- HfO2 (hafnium(IV) oxide), Hf PKA, monoclinic baddeleyite, a < b < c, β = 99°, bonded to 7 O, 192-atom supercell at 0 K, recoil about 3° off a bond axis, pointing away from that neighbour, 16° from pointing at a bonded neighbour, 68° from the c axis, impact parameter 0.6 Å to the O atom 2.1 Å ahead, single trajectory at 61.6 eV recoil energy: r²SCAN (remark: not checked against measurements) trajectory's peak potential energy above that of the defect-free crystal 42.58 eV